Q: What does PBEsol give for ZnSnO3 in C2/m (+1% strain applied along the [010] axis)?
A: The distance from O to its farthest first-shell neighbor is 2.209 angstrom and the mean ε_trans is -0.322 %.

Task: estimate the r²SCAN result for ordered WSe1.5Te0.5 in P3m1 (+0.5% biaxial strain parallel to (0001)) (remark: doubtful).
Answer: me* 0.49 m_0